{"formula": "Ta-Ti-Nb-Zn compound TaTiNb2Zn12", "sg": "I4/mmm", "xc": "SevenNet-0 (machine-learned potential)", "transverse elastic wave velocity in the polycrystal [km s⁻¹]": 1.935, "Debye temperature from elastic wave velocities [K]": 262.3}